compound; case; method; remark; result
stack of SiO2 on the polar faces of 4H-SiC (model 4); interface 2, the C face, (000-1), of 4H-SiC against SiO2; HISS; "one small model of the interface; the same calculation in HSE06 missed its lab check"; "valence band offset (VBM of 4H-SiC less that of amorphous SiO2) 2.85 eV; conduction band offset (CBM of amorphous SiO2 less that of 4H-SiC) 2.01 eV"
monolayer ZrSe2 on a polar monolayer of α-In2Se3-type In2S3; 1×1 on 1×1 cells, the polar layer strained to fit, the polar layer's dipole away from ZrSe2, which lies on its sixfold side; rev-vdW-DF2 with spin-orbit coupling; "not checked against measurements; rough, as the gap is nearly or fully closed"; "valence band maximum of ZrSe2 relative to that of the polar layer 1.268 eV; valence band maximum of ZrSe2 relative to the vacuum level below the polar layer -4.328 eV; conduction band discontinuity, Ec(ZrSe2) − Ec(polar layer) 0.229 eV; lowest conduction-band energy of ZrSe2 referred to the vacuum on the polar-layer side of the heterostructure -4.093 eV"
Si3N4/Si(001) heterojunction; IF1; DFT (r2SCAN); "one small model of the interface; the same calculation in HSE06 missed its lab check"; "valence band offset of silicon with amorphous Si3N4, as VBM of silicon minus VBM of the amorphous Si3N4 1.17 eV; conduction band offset (CBO) of amorphous Si3N4 relative to Si, positive if the amorphous Si3N4 CBM is higher 1.63 eV"
amorphous HfO2/amorphous In3GaZn2O8 heterostructure; IF1; TASK; "one small model of the interface; the same calculation in HSE06 missed its lab check"; "VBO, E_VBM(a-In3GaZn2O8) − E_VBM(a-HfO2) 0.59 eV; conduction band minimum of amorphous HfO2 relative to the conduction band minimum of amorphous In3GaZn2O8 2.66 eV"
a stack of HfO2/nitrided SiO2 on Si(001); interface 2, the first interface of SiO2 with HfO2; HISS; "one small model of the interface; the same calculation in HSE06 missed its lab check"; "VBO, E_VBM(a-SiO2) − E_VBM(a-HfO2) -0.40 eV; conduction band minimum of amorphous HfO2 relative to the conduction band minimum of amorphous SiO2 -1.78 eV"
stack of SiO2 on diamond(111); IF1; DFT (r2SCAN); "one small model of the interface; the same calculation in HSE06 missed its lab check"; "valence band offset (VBM of diamond less that of amorphous SiO2) 3.30 eV; conduction band offset (CBM of amorphous SiO2 less that of diamond) -1.29 eV"
stack of Al2O3 on In-terminated InAs(001); interface 2, the lower cation-terminated (001) face of InAs against Al2O3; hybrid DFT (HSE06); "one small model of the interface; this method missed its lab check"; "VBO (VBM of InAs minus VBM of amorphous Al2O3) 1.83 eV; CB offset for electrons in InAs at the barrier of amorphous Al2O3, EC(a-Al2O3) − EC(InAs) 3.36 eV"
a stack of amorphous Al2O3 on amorphous InGaZn4O7; interface 1; DFT (r2SCAN); "one small model of the interface; the same calculation in HSE06 missed its lab check"; "VBO, E_VBM(a-InGaZn4O7) − E_VBM(a-Al2O3) -0.10 eV; conduction band minimum of amorphous Al2O3 relative to the conduction band minimum of amorphous InGaZn4O7 3.15 eV"
monolayer of PtSe2 atop a polar Ga2Se3 monolayer isostructural with α-In2Se3; 1×1 top layer, 1×1 polar bottom layer strained to fit, its intrinsic dipole pointing to PtSe2 above its fourfold side; r2SCAN+rVV10; not checked against measurements; "valence band maximum of PtSe2 relative to that of the polar layer -0.885 eV; valence band maximum of PtSe2 relative to the vacuum level below the polar layer -7.043 eV; lowest conduction-band energy of PtSe2 referred to the vacuum on the polar-layer side of the heterostructure -5.480 eV"
stack of orthorhombic HfO2(100) on amorphous Al2O3; IF1; DFT (r2SCAN); "one small model of the interface; the same calculation in HSE06 missed its lab check"; "valence band offset (VBM of orthorhombic HfO2 less that of amorphous Al2O3) -0.40 eV; conduction band offset (CBM of amorphous Al2O3 less that of orthorhombic HfO2) -0.11 eV"
Al2O3/Si(001) heterojunction; interface 2, the lower (001) face of Si against Al2O3; HISS; "one small model of the interface; the same calculation in HSE06 missed its lab check"; "valence band offset of silicon with amorphous Al2O3, as VBM of silicon minus VBM of the amorphous Al2O3 3.88 eV; conduction band offset (CBO) of amorphous Al2O3 relative to Si, positive if the amorphous Al2O3 CBM is higher 1.22 eV"
amorphous Al2O3/amorphous InGa3Zn2O8 heterostructure; IF1; TASK; "one small model of the interface; the same calculation in HSE06 missed its lab check"; "VBO, E_VBM(a-InGa3Zn2O8) − E_VBM(a-Al2O3) -0.15 eV; conduction band minimum of amorphous Al2O3 relative to the conduction band minimum of amorphous InGa3Zn2O8 3.56 eV"
amorphous Al2O3/amorphous In3GaZn2O8 heterostructure; IF2; DFT (r2SCAN); "one small model of the interface; the same calculation in HSE06 missed its lab check"; "VBO, E_VBM(a-In3GaZn2O8) − E_VBM(a-Al2O3) 0.52 eV; conduction band minimum of amorphous Al2O3 relative to the conduction band minimum of amorphous In3GaZn2O8 2.67 eV"
single WS2 sheet placed on a single polar sheet of CuGaP2Se6; cells: 2×2 on 1×1, strained to fit: polar layer, polar-layer dipole: away from WS2, contact side: Cu-free; r2SCAN+rVV10; not checked against measurements; "valence band maximum of WS2 relative to that of the polar layer 0.089 eV; valence band maximum of WS2 relative to the vacuum level below the polar layer -5.537 eV; conduction band discontinuity, Ec(WS2) − Ec(polar layer) 0.770 eV; lowest conduction-band energy of WS2 referred to the vacuum on the polar-layer side of the heterostructure -3.607 eV"
amorphous HfO2/amorphous In2O3 heterostructure; IF1; hybrid DFT (HSE06); "one small model of the interface; this method missed its lab check"; "VBO, E_VBM(a-In2O3) − E_VBM(a-HfO2) 0.30 eV; conduction band minimum of amorphous HfO2 relative to the conduction band minimum of amorphous In2O3 3.22 eV"
amorphous ZrO2/amorphous Al2O3 heterostructure; IF2; DFT (r2SCAN); "one small model of the interface; the same calculation in HSE06 missed its lab check"; "VBO, E_VBM(a-ZrO2) − E_VBM(a-Al2O3) -0.54 eV; conduction band minimum of amorphous Al2O3 relative to the conduction band minimum of amorphous ZrO2 0.92 eV"
single MoS2 sheet placed on a single polar sheet of CuInP2Se6; 2×2 MoS2 on the Cu side of a 1×1 polar layer strained to match, P toward MoS2; HSE06 on r2SCAN+rVV10 geometries; not checked against measurements; "valence band maximum of MoS2 relative to that of the polar layer -0.357 eV; valence band maximum of MoS2 relative to the vacuum level below the polar layer -6.699 eV; conduction band discontinuity, Ec(MoS2) − Ec(polar layer) -0.394 eV; lowest conduction-band energy of MoS2 referred to the vacuum on the polar-layer side of the heterostructure -4.546 eV"
stack of HfO2 on GaAs(110); interface 2, the lower (110) face of GaAs against HfO2; HISS; "one small model of the interface; the same calculation in HSE06 missed its lab check"; "VBO (VBM of GaAs minus VBM of amorphous HfO2) 3.52 eV; CB offset for electrons in GaAs at the barrier of amorphous HfO2, EC(a-HfO2) − EC(GaAs) 1.22 eV"
stack of pseudomorphic Si0.75Ge0.25 on Si(001); IF1; TASK; the same calculation in HSE06 missed its lab check; valence band offset (VBM of Si0.75Ge0.25 less that of Si) 0.25 eV
Hf0.5Zr0.5O2/SiO2/Si(001) stack; interface 4, the lower (001) face of Si against SiO2; TASK; "one small model of the interface; the same calculation in HSE06 missed its lab check"; "valence band offset of silicon with amorphous SiO2, as VBM of silicon minus VBM of the amorphous SiO2 3.57 eV; conduction band offset (CBO) of amorphous SiO2 relative to Si, positive if the amorphous SiO2 CBM is higher 3.93 eV"
stack of amorphous SiO2 on rutile SnO2(101); IF2; HISS; "one small model of the interface; the same calculation in HSE06 missed its lab check"; "valence band offset (VBM of rutile SnO2 less that of amorphous SiO2) 0.31 eV; conduction band offset (CBM of amorphous SiO2 less that of rutile SnO2) 4.19 eV"
a stack of SiO2 on Si(001) under 1.5% biaxial compression; interface 2; hybrid DFT (HSE06); "one small model of the interface; this method missed its lab check"; "valence band offset of silicon with amorphous SiO2, as VBM of silicon minus VBM of the amorphous SiO2 4.17 eV; conduction band offset (CBO) of amorphous SiO2 relative to Si, positive if the amorphous SiO2 CBM is higher 2.35 eV"
monolayer HfSe2 on a polar monolayer of α-In2Se3-type Ga2Se3; 1×1 on 1×1 cells, the polar layer strained to fit, the polar layer's dipole towards HfSe2, which lies on its fourfold side; HSE06 on r2SCAN+rVV10 geometries; not checked against measurements; "valence band maximum of HfSe2 relative to that of the polar layer -0.869 eV; valence band maximum of HfSe2 relative to the vacuum level below the polar layer -7.435 eV; conduction band discontinuity, Ec(HfSe2) − Ec(polar layer) -1.499 eV; lowest conduction-band energy of HfSe2 referred to the vacuum on the polar-layer side of the heterostructure -6.158 eV"
monolayer H-MoTe2 on a polar monolayer of α-In2Se3-type Ga2S3; 1×1 on 1×1 cells, the polar layer strained to fit, the polar layer's dipole away from H-MoTe2, which lies on its sixfold side; r2SCAN+rVV10; not checked against measurements; "valence band offset (H-MoTe2's edge minus the polar layer's) 1.841 eV; valence band edge of H-MoTe2 relative to the vacuum below the polar layer -3.593 eV; conduction band offset (H-MoTe2's edge minus the polar layer's) 0.881 eV; conduction band edge of H-MoTe2 relative to the vacuum below the polar layer -2.393 eV"
monolayer of HfS2 atop a polar Ga2S3 monolayer isostructural with α-In2Se3; 1×1 top layer, 1×1 polar bottom layer strained to fit, its intrinsic dipole pointing to HfS2 above its fourfold side; optB86b-vdW; not checked against measurements; "valence band maximum of HfS2 relative to that of the polar layer -0.942 eV; valence band maximum of HfS2 relative to the vacuum level below the polar layer -7.874 eV; conduction band discontinuity, Ec(HfS2) − Ec(polar layer) -1.572 eV; lowest conduction-band energy of HfS2 referred to the vacuum on the polar-layer side of the heterostructure -6.704 eV"
a stack of amorphous Al2O3 on SnO(001); interface 1; HISS; "one small model of the interface; the same calculation in HSE06 missed its lab check"; "VBO (VBM of SnO minus VBM of amorphous Al2O3) 3.59 eV; CB offset for electrons in SnO at the barrier of amorphous Al2O3, EC(a-Al2O3) − EC(SnO) 2.52 eV"
amorphous Al2O3/amorphous SiO2 heterostructure; IF1; TASK; "one small model of the interface; the same calculation in HSE06 missed its lab check"; "VBO, E_VBM(a-Al2O3) − E_VBM(a-SiO2) 0.52 eV; conduction band minimum of amorphous SiO2 relative to the conduction band minimum of amorphous Al2O3 1.85 eV"
GaAs(001)/Al0.25Ga0.75As heterostructure with Al0.25Ga0.75As pseudomorphic to GaAs; IF2; DFT (r2SCAN); "the alloy is an ordered stand-in; the same calculation in HSE06 missed its lab check"; valence band offset (VBM of GaAs less that of Al0.25Ga0.75As) 0.14 eV
stack of HfO2/SiO2 on Si0.5Ge0.5(001) strained to Si; interface 1, the upper (001) face of Si0.5Ge0.5 against SiO2; HISS; "one small model of the interface; the alloy is an ordered stand-in; the same calculation in HSE06 missed its lab check"; "VBO (VBM of Si0.5Ge0.5 minus VBM of amorphous SiO2) 5.02 eV; CB offset for electrons in Si0.5Ge0.5 at the barrier of amorphous SiO2, EC(a-SiO2) − EC(Si0.5Ge0.5) 2.54 eV"
stack of Al2O3 on GaN(0001); heterointerface 1, Ga-polar GaN(0001)/Al2O3; hybrid DFT (HSE06); "one small model of the interface; this method missed its lab check"; "VBO (VBM of GaN minus VBM of amorphous Al2O3) 0.42 eV; CB offset for electrons in GaN at the barrier of amorphous Al2O3, EC(a-Al2O3) − EC(GaN) 1.80 eV"
stack of GeO2 on Ge(001) (model 2); IF1; DFT (r2SCAN); "one small model of the interface; the same calculation in HSE06 missed its lab check"; "valence band offset of germanium with amorphous GeO2, as VBM of germanium minus VBM of the amorphous GeO2 2.55 eV; conduction band offset (CBO) of amorphous GeO2 relative to Ge, positive if the amorphous GeO2 CBM is higher 1.12 eV"
stack of SiO2 on Si0.5Ge0.5(001) strained to Si; IF2; DFT (r2SCAN); "one small model of the interface; the alloy is an ordered stand-in; the same calculation in HSE06 missed its lab check"; "VBO (VBM of Si0.5Ge0.5 minus VBM of amorphous SiO2) 4.04 eV; CB offset for electrons in Si0.5Ge0.5 at the barrier of amorphous SiO2, EC(a-SiO2) − EC(Si0.5Ge0.5) 1.90 eV"